Calculated properties

NaBaFeAmO6 in F-43m; r2SCAN+U; abs(C$_{Q}$) for Ba 4.81 MHz; maximum barium nuclear quadrupole resonance (NQR) frequency 2.40 MHz; V$_{zz}$(Fe) -5.66 ×10²¹ V/m²; asymmetry parameter of the electric field gradient at Fe 0.00; V$_{zz}$(O) 7.59 ×10²¹ V/m²; asymmetry parameter of the electric field gradient at O 0.55
Hf-Pd-Au compound HfPd$_{2}$Au$_{4}$ in C2/m; r²SCAN; abs(C$_{Q}$) for Pd 104 MHz; maximum palladium nuclear quadrupole resonance (NQR) frequency 29.0 MHz
molybdenum iron aluminum boride (Mo$_{2}$Fe$_{5}$AlB$_{2}$) in P4/mbm; r²SCAN; abs(C$_{Q}$) for Al 0.337 MHz; maximum aluminum nuclear quadrupole resonance (NQR) frequency 0.101 MHz; V$_{zz}$(B) -0.17 ×10²¹ V/m²; asymmetry parameter of the electric field gradient at B 0.20; abs(C$_{Q}$) for B 0.165 MHz; maximum boron nuclear quadrupole resonance (NQR) frequency 0.083 MHz
Ba-Mg-Pd-Au compound BaMgPdAu in R3m; r²SCAN; abs(C$_{Q}$) for Mg 12.6 MHz; maximum magnesium nuclear quadrupole resonance (NQR) frequency 3.77 MHz; V$_{zz}$(Pd) 4.67 ×10²¹ V/m²; asymmetry parameter of the electric field gradient at Pd 0.00; abs(C$_{Q}$) for Pd 74.5 MHz; maximum palladium nuclear quadrupole resonance (NQR) frequency 22.4 MHz
barium strontium copper oxide (Ba$_{2}$SrCu$_{3}$O$_{6}$) in P4/mmm; r2SCAN+U; abs(C$_{Q}$) for Sr 53.5 MHz; maximum strontium nuclear quadrupole resonance (NQR) frequency 8.92 MHz
Ba-Ag-Zn-In compound Ba$_{2}$Ag$_{3}$ZnIn$_{4}$ in P$\bar{4}$m2; r²SCAN; abs(C$_{Q}$) for Zn 1.96 MHz; maximum zinc nuclear quadrupole resonance (NQR) frequency 0.589 MHz
C$_{6}$H$_{18}$CaN$_{2}$O$_{7}$ in C2/c; r2SCAN+rVV10; abs(C$_{Q}$) for N 4.25 MHz; maximum nitrogen nuclear quadrupole resonance (NQR) frequency 3.47 MHz
Ba2Ag4ZnIn3 in P-4m2; r²SCAN; abs(C$_{Q}$) for Zn 13.2 MHz; maximum zinc nuclear quadrupole resonance (NQR) frequency 3.97 MHz
MnPd14Zn in Amm2; r²SCAN; abs(C$_{Q}$) for Zn 4.79 MHz; maximum zinc nuclear quadrupole resonance (NQR) frequency 1.27 MHz
Sr3Ni2Cu2Sb4 in P-3m1; r2SCAN+rVV10; abs(C$_{Q}$) for Cu 44.1 MHz; maximum copper nuclear quadrupole resonance (NQR) frequency 22.0 MHz
Y-In-Ga compound Y$_{3}$In$_{2}$Ga$_{2}$ in C2/m; r²SCAN; abs(C$_{Q}$) for Ga 12.8 MHz; maximum gallium nuclear quadrupole resonance (NQR) frequency 6.58 MHz
Mg-Ru-Al compound MgRu$_{2}$Al$_{2}$ in P4/mbm; r²SCAN; abs(C$_{Q}$) for Ru 77.0 MHz; maximum ruthenium nuclear quadrupole resonance (NQR) frequency 23.1 MHz; V$_{zz}$(Al) -0.58 ×10²¹ V/m²; asymmetry parameter of the electric field gradient at Al 0.48; abs(C$_{Q}$) for Al 2.04 MHz; maximum aluminum nuclear quadrupole resonance (NQR) frequency 0.587 MHz
Sc$_{4}$Sb$_{2}$N in I4/mmm; r²SCAN; abs(C$_{Q}$) for N 1.31 MHz; maximum nitrogen nuclear quadrupole resonance (NQR) frequency 0.984 MHz
lanthanum palladium germanide (La$_{2}$Pd$_{3}$Ge$_{2}$) in C2/m; r²SCAN; abs(C$_{Q}$) for Ge 38.8 MHz; maximum germanium nuclear quadrupole resonance (NQR) frequency 6.44 MHz
zirconium vanadium boride (ZrVB$_{4}$) in Pbam; r²SCAN; abs(C$_{Q}$) for V 3.84 MHz; maximum vanadium nuclear quadrupole resonance (NQR) frequency 0.802 MHz
RbIF$_{8}$ in P4/nmm; r²SCAN; abs(C$_{Q}$) for I 51.3 MHz; maximum iodine nuclear quadrupole resonance (NQR) frequency 15.4 MHz
GdPuMn$_{2}$As$_{2}$O$_{2}$ in P4mm; r²SCAN; abs(C$_{Q}$) for Mn 16.5 MHz; maximum manganese nuclear quadrupole resonance (NQR) frequency 4.81 MHz; V$_{zz}$(O) -0.75 ×10²¹ V/m²; asymmetry parameter of the electric field gradient at O 0.28; abs(C$_{Q}$) for O 0.464 MHz; maximum oxygen nuclear quadrupole resonance (NQR) frequency 0.137 MHz
SrAuIn2 in Cmcm; r²SCAN; abs(C$_{Q}$) for In 124 MHz; maximum indium nuclear quadrupole resonance (NQR) frequency 20.0 MHz
RbScAu2Sb2 in P-3m1; r2SCAN+rVV10; abs(C$_{Q}$) for Sc 7.11 MHz; maximum scandium nuclear quadrupole resonance (NQR) frequency 1.52 MHz; V$_{zz}$(Sb) -15.6 ×10²¹ V/m²; asymmetry parameter of the electric field gradient at Sb 0.00; abs(C$_{Q}$) for Sb 204 MHz; maximum antimony nuclear quadrupole resonance (NQR) frequency 61.3 MHz
ordered Sr$_{0.5}$Ca$_{0.5}$ in P4/mmm; r²SCAN; abs(C$_{Q}$) for Ca 0.098 MHz; maximum calcium nuclear quadrupole resonance (NQR) frequency 0.021 MHz
Ti-Cu-Ga compound TiCuGa in Imma; r²SCAN; abs(C$_{Q}$) for Cu 15.7 MHz; maximum copper nuclear quadrupole resonance (NQR) frequency 8.39 MHz; V$_{zz}$(Ga) 3.91 ×10²¹ V/m²; asymmetry parameter of the electric field gradient at Ga 0.06; abs(C$_{Q}$) for Ga 16.2 MHz; maximum gallium nuclear quadrupole resonance (NQR) frequency 8.09 MHz
bismuth indium selenide (BiIn$_{2}$Se$_{4}$) in I4/m; r2SCAN+rVV10; abs(C$_{Q}$) for In 92.5 MHz; maximum indium nuclear quadrupole resonance (NQR) frequency 15.4 MHz; V$_{zz}$(Se) -11.6 ×10²¹ V/m²; asymmetry parameter of the electric field gradient at Se 0.48
CaB$_{2}$TeO$_{6}$ in R$\bar{3}$; r²SCAN; abs(C$_{Q}$) for B 2.59 MHz; maximum boron nuclear quadrupole resonance (NQR) frequency 1.29 MHz; V$_{zz}$(Te) 0.82 ×10²¹ V/m²; asymmetry parameter of the electric field gradient at Te 0.00; V$_{zz}$(O) -7.10 ×10²¹ V/m²; asymmetry parameter of the electric field gradient at O 0.96
Sc-Zr-Sn compound Sc$_{2}$ZrSn in P4/mmm; r²SCAN; abs(C$_{Q}$) for Zr 23.3 MHz; maximum zirconium nuclear quadrupole resonance (NQR) frequency 6.99 MHz; V$_{zz}$(Sn) 0.52 ×10²¹ V/m²; asymmetry parameter of the electric field gradient at Sn 0.00